DFT results

We ran GGA-PBE on As₂IrLaNi (P4/nmm) and found that its volume is 18 Å³/atom.